DFT results

compound	system	method	remark	result
amorphous Si₃N₄, surface groups: 4.3 NH₂/nm² + 4.3 NH/nm²	MoO2Cl2 adsorbed on a full inhibitor layer of benzotriazole (bound by benzotriazole + NH2* → C6H4N3* + NH3; 3.4 per nm²), simulation cell cross-section 1.16 nm²	transition-state theory on HSE06-D3(BJ)//r2SCAN+rVV10	not checked against measurements; one patch of a glass that a learned potential made; the slab has a lower form; with estimated vibrations	activation energy for molecular desorption from the Arrhenius equation at 400 °C 0.95 eV; common logarithm of k_des in s⁻¹ for the molecularly adsorbed species leaving intact at 250 °C 8.5; common logarithm of k_des in s⁻¹ for the molecularly adsorbed species leaving intact at 400 °C 10.5; common logarithm of k_des in s⁻¹ for the molecularly adsorbed species leaving intact at 550 °C 11.8
amorphous SiO2 with 4.1 OH per nm²	butanal adsorbed, 1.45 nm² cell	transition-state theory on r2SCAN+rVV10	not checked against measurements; one patch of a glass that a learned potential made; the slab has a lower form	activation energy for molecular desorption from the Arrhenius equation at 250 °C 1.08 eV; log10 of the pre-exponential for desorption of the adsorbed molecule without reaction, in s⁻¹, at 250 °C 18.0; common logarithm of k_des in s⁻¹ for the molecularly adsorbed species leaving intact at 150 °C 5.1; common logarithm of k_des in s⁻¹ for the molecularly adsorbed species leaving intact at 250 °C 7.6; common logarithm of k_des in s⁻¹ for the molecularly adsorbed species leaving intact at 350 °C 9.2; common logarithm of k_des in s⁻¹ for the molecularly adsorbed species leaving intact at 450 °C 10.4
bare Mo(110)	methanethiol adsorbed, 1.12 nm² cell	transition-state theory on rev-vdW-DF2//r2SCAN+rVV10	this method missed its lab check on desorption	activation energy for molecular desorption from the Arrhenius equation at 250 °C 1.53 eV; common logarithm of k_des in s⁻¹ for the molecularly adsorbed species leaving intact at 150 °C -1.1; common logarithm of k_des in s⁻¹ for the molecularly adsorbed species leaving intact at 250 °C 2.4; common logarithm of k_des in s⁻¹ for the molecularly adsorbed species leaving intact at 350 °C 4.8; common logarithm of k_des in s⁻¹ for the molecularly adsorbed species leaving intact at 450 °C 6.4
pristine W(110)	MoCl5 adsorbed on a full inhibitor layer of pyrrole (bound by pyrrole → C4H4N* + ½ H2; 4.7 per nm²), simulation cell cross-section 1.48 nm²	transition-state theory on optB88-vdW//r2SCAN+rVV10	not checked against measurements; each molecule is taken to wait as the bound ion; the adsorbed precursor is ionized, so this holds only at about one per cell; with estimated vibrations	activation energy for molecular desorption from the Arrhenius equation at 400 °C 1.87 eV; common logarithm of k_des in s⁻¹ for the molecularly adsorbed species leaving intact at 250 °C -1.2; common logarithm of k_des in s⁻¹ for the molecularly adsorbed species leaving intact at 400 °C 2.9; common logarithm of k_des in s⁻¹ for the molecularly adsorbed species leaving intact at 550 °C 5.4
amorphous Ta₂O₅ surface with an OH density of 4.7 nm⁻²	(1-ethyl-1,4-cyclohexadiene)(ethylbenzene)ruthenium adsorbed, simulation cell cross-section 1.27 nm²	transition-state theory on optB88-vdW//r2SCAN+rVV10	not checked against measurements; one patch of a glass that a learned potential made; the slab has a lower form	activation energy for molecular desorption from the Arrhenius equation at 250 °C 1.53 eV; common logarithm of k_des in s⁻¹ for the molecularly adsorbed species leaving intact at 150 °C 0.3; common logarithm of k_des in s⁻¹ for the molecularly adsorbed species leaving intact at 250 °C 3.8; common logarithm of k_des in s⁻¹ for the molecularly adsorbed species leaving intact at 350 °C 6.1; common logarithm of k_des in s⁻¹ for the molecularly adsorbed species leaving intact at 450 °C 7.8
amorphous Al₂O₃ surface with an OH density of 7.2 nm⁻²	N,N-dimethylaniline adsorbed, simulation cell cross-section 1.11 nm²	transition-state theory on HSE06-D3(BJ)//r2SCAN+rVV10	not checked against measurements; one patch of a glass that a learned potential made; the slab has a lower form	activation energy for molecular desorption from the Arrhenius equation at 250 °C 1.29 eV; common logarithm of k_des in s⁻¹ for the molecularly adsorbed species leaving intact at 150 °C 4.0; common logarithm of k_des in s⁻¹ for the molecularly adsorbed species leaving intact at 250 °C 6.9; common logarithm of k_des in s⁻¹ for the molecularly adsorbed species leaving intact at 350 °C 8.9; common logarithm of k_des in s⁻¹ for the molecularly adsorbed species leaving intact at 450 °C 10.3
pristine Ru(0001)	bis(ethylcyclopentadienyl)ruthenium adsorbed on a full inhibitor layer of benzaldehyde (bound by benzaldehyde → C7H5O* + ½ H2; 2.5 per nm²), less one molecule per cell,, simulation cell cross-section 1.57 nm²	transition-state theory on r2SCAN+rVV10	not checked against measurements; with estimated vibrations	activation energy for molecular desorption from the Arrhenius equation at 250 °C 1.12 eV; log10 of the pre-exponential for desorption of the adsorbed molecule without reaction, in s⁻¹, at 250 °C 18.2; common logarithm of k_des in s⁻¹ for the molecularly adsorbed species leaving intact at 150 °C 4.9; common logarithm of k_des in s⁻¹ for the molecularly adsorbed species leaving intact at 250 °C 7.5; common logarithm of k_des in s⁻¹ for the molecularly adsorbed species leaving intact at 350 °C 9.2
amorphous HfO₂ surface with an OH density of 6.7 nm⁻²	tetrakis(dimethylamido)hafnium adsorbed on a full inhibitor layer of 3-hexyne (bound by hexyne + H* → C6H11*; 2.5 per nm²), simulation cell cross-section 1.19 nm²	transition-state theory on optB88-vdW//r2SCAN+rVV10	not checked against measurements; one patch of a glass that a learned potential made; with estimated vibrations	activation energy for molecular desorption from the Arrhenius equation at 250 °C 0.90 eV; common logarithm of k_des in s⁻¹ for the molecularly adsorbed species leaving intact at 150 °C 8.3; common logarithm of k_des in s⁻¹ for the molecularly adsorbed species leaving intact at 250 °C 10.4; common logarithm of k_des in s⁻¹ for the molecularly adsorbed species leaving intact at 350 °C 11.8
pristine Cu(111)	bis(ethylcyclopentadienyl)ruthenium adsorbed on a full inhibitor layer of acetylacetone (enol) (bound by Hacac → C5H7O2* + ½ H2; 2.7 per nm²), less one molecule per cell,, simulation cell cross-section 1.48 nm²	transition-state theory on rev-vdW-DF2//r2SCAN+rVV10	not checked against measurements; the inhibitors move aside, over an unknown barrier; with estimated vibrations	activation energy for molecular desorption from the Arrhenius equation at 250 °C 0.67 eV; common logarithm of k_des in s⁻¹ for the molecularly adsorbed species leaving intact at 150 °C 10.3; common logarithm of k_des in s⁻¹ for the molecularly adsorbed species leaving intact at 250 °C 11.8; common logarithm of k_des in s⁻¹ for the molecularly adsorbed species leaving intact at 350 °C 12.8
pristine TiN(100)	tricarbonyl(2,3-dimethylbutadiene)ruthenium adsorbed on a full inhibitor layer of 3-hexyne (bound by hexyne → C6H9* + ½ H2; 2.8 per nm²), less one molecule per cell,, simulation cell cross-section 1.78 nm²	transition-state theory on r2SCAN+rVV10	not checked against measurements; its electronic state is in doubt; the adsorbed precursor has a lower state, perhaps behind a barrier; with estimated vibrations	activation energy for molecular desorption from the Arrhenius equation at 250 °C 0.95 eV; log10 of the pre-exponential for desorption of the adsorbed molecule without reaction, in s⁻¹, at 250 °C 20.4; common logarithm of k_des in s⁻¹ for the molecularly adsorbed species leaving intact at 150 °C 9.1; common logarithm of k_des in s⁻¹ for the molecularly adsorbed species leaving intact at 250 °C 11.2; common logarithm of k_des in s⁻¹ for the molecularly adsorbed species leaving intact at 350 °C 12.7